Calculations on Ru3GaAl2 (Cmmm) with DFT (LDA) yield a density of states within about 0.2 eV of the Fermi level of 0.810 states/eV per atom.
With r²SCAN+SOC, we obtain for Pt3Cu(110) surface (P4/mmm) (thickness t = 9.7 Å) a density of states within about 0.2 eV of the Fermi level of 1.262 states/eV per atom.
With DFT-r2SCAN, we obtain for the (0001) surface of Pt3Ag2 (P-3m1) (11.8 Å film) a density of states within about 0.2 eV of the Fermi level of 0.495 states/eV per atom.
With DFT-PBEsol, we obtain for the (10-11) surface of Co4Pd (R-3m) (6.6 Å film) a density of states within about 0.2 eV of the Fermi level of 1.141 states/eV per atom, a spin polarisation near the Fermi level of -70.55 % and a largest spin moment on one atom of 1.978 μB.
With DFT-PBEsol, we obtain for Zr4NiBi2(101) surface (I4/mcm) (thickness t = 9.2 Å) a density of states within about 0.2 eV of the Fermi level of 1.038 states/eV per atom.
Calculations on TiMo3(110) surface (Fm-3m) (thickness t = 4.4 Å) with DFT-r2SCAN (remark: doubtful) yield a density of states within about 0.2 eV of the Fermi level of 1.047 states/eV per atom.
With optPBE-vdW, we obtain for the (110) surface of V3Mn2Co (P4/mmm) (8.1 Å film) a density of states within about 0.2 eV of the Fermi level of 0.943 states/eV per atom, a spin polarisation near the Fermi level of 11.64 % and a largest spin moment on one atom of 0.735 μB.
Calculations on NbMoRuC(11-20) surface (P-6m2) (thickness t = 7.5 Å) with DFT-HSE06 yield a density of states within about 0.2 eV of the Fermi level of 0.460 states/eV per atom.
With GAM, we obtain for Mg3Rh2NiIn3 (P-62m) (remark: doubtful: the k-mesh, or the interpolation on it, may be too coarse) a density of states within about 0.2 eV of the Fermi level of 0.420 states/eV per atom.
Calculations on Rb3O4F(100) surface (I4/mmm) (thickness t = 10.1 Å) with DFT (LDA) yield a density of states within about 0.2 eV of the Fermi level of 1.536 states/eV per atom.
Calculations on CoPd(10-11) surface (R-3m) (thickness t = 9.1 Å) with DFT-PBEsol yield a density of states within about 0.2 eV of the Fermi level of 1.090 states/eV per atom, a spin polarisation near the Fermi level of -60.72 % and a largest spin moment on one atom of 1.977 μB.
With PBEsol+SOC, we obtain for NpOs2Si2 (I4/mmm) a density of states within about 0.2 eV of the Fermi level of 1.502 states/eV per atom, a largest spin moment on one atom of 2.707 μB and a largest orbital moment on one atom, in size of 2.987 μB.
With r²SCAN+D3(BJ), we obtain for a two-dimensional (2D) nanosheet of Sc2PTe2 (R-3m) (1 ML) a density of states within about 0.2 eV of the Fermi level of 0.459 states/eV per atom.
With HSEsol, we obtain for the (001) surface of Hf2CrN3 (Immm) (18.4 Å film) a density of states within about 0.2 eV of the Fermi level of 0.182 states/eV per atom, a spin polarisation near the Fermi level of 11.31 % and a largest spin moment on one atom of 2.903 μB.
Calculations on a (110) thin film of YScIrZn (around 10 angstroms thick, outermost scandium swapped out for lutetium) with BEEF-vdW yield a density of states within about 0.2 eV of the Fermi level of 0.772 states/eV per atom.
Calculations on the (110) surface of NiAlGe (F-43m) (5.9 Å film) with DFT-r2SCAN yield a density of states within about 0.2 eV of the Fermi level of 0.388 states/eV per atom.
Calculations on a (010) film of Mg3In2Ga (about 14 Å thick ({110} on the underlying tetragonal axes), with Al for the outermost Ga) with TM (remark: doubtful) yield a density of states within about 0.2 eV of the Fermi level of 0.422 states/eV per atom.
Calculations on PtPd2Ag6 (C2/m) with DFT-HSE06 (remark: doubtful) yield a density of states within about 0.2 eV of the Fermi level of 0.192 states/eV per atom.
Calculations on MgPtCuIn(110) surface (F-43m) (thickness t = 6.7 Å) with DFT-PBEsol yield a density of states within about 0.2 eV of the Fermi level of 0.431 states/eV per atom.
Calculations on Mo2CoNi (I4/mmm) with DFT-r2SCAN yield a density of states within about 0.2 eV of the Fermi level of 0.701 states/eV per atom, a mean Fermi velocity of 5.124 10⁵ m/s, a spin polarisation near the Fermi level of 29.19 % and a largest spin moment on one atom of 1.315 μB.
Calculations on Ir8In (I4/mmm) with OFR2 yield a density of states within about 0.2 eV of the Fermi level of 1.178 states/eV per atom.
Calculations on Zr3PtCu2Al3(10-10) surface (P-62m) (thickness t = 5.7 Å) with DFT-HSE06 yield a density of states within about 0.2 eV of the Fermi level of 0.669 states/eV per atom.
Calculations on the (100) surface of Zr5In (Cmmm) (6.6 Å film) with DFT-HSE06 yield a density of states within about 0.2 eV of the Fermi level of 0.926 states/eV per atom.
With HSEsol, we obtain for Pt4Cu5Al(001) surface (P-1) (thickness t = 11.5 Å) a density of states within about 0.2 eV of the Fermi level of 0.253 states/eV per atom.
Calculations on AlB2-type CrB2(11-20) surface (thickness t = 7.4 Å) with DFT (LDA) yield a density of states within about 0.2 eV of the Fermi level of 0.620 states/eV per atom, a spin polarisation near the Fermi level of -6.04 % and a largest spin moment on one atom of 0.800 μB.
With DFT-PBEsol, we obtain for Zr2Co3Al(10-10) surface (P6_3/mmc) (thickness t = 8.7 Å) a density of states within about 0.2 eV of the Fermi level of 1.099 states/eV per atom.
With r²SCAN+D3(BJ)-ATM, we obtain for the (010) surface of Sr5Si4 (C2/m) (9.6 Å film) a density of states within about 0.2 eV of the Fermi level of 0.492 states/eV per atom.
Calculations on RuCu5 (C2/m) with DFT-r2SCAN yield a density of states within about 0.2 eV of the Fermi level of 0.450 states/eV per atom.
With r²SCAN-L, we obtain for SnHgS2 (P-1) a density of states within about 0.2 eV of the Fermi level of 0.351 states/eV per atom.
With DFT-PBEsol, we obtain for Pd6CuAl2(001) surface (Fmmm) (thickness t = 6.1 Å) a density of states within about 0.2 eV of the Fermi level of 0.417 states/eV per atom.
Calculations on LaPtAuAl2(100) surface (P4/nmm) (thickness t = 4.4 Å) with r²SCAN+SOC yield a density of states within about 0.2 eV of the Fermi level of 0.456 states/eV per atom.
With rev-vdW-DF2, we obtain for a two-dimensional (2D) nanosheet of Mo2ReS4Se2 (Cm) (2-layer) a density of states within about 0.2 eV of the Fermi level of 0.624 states/eV per atom.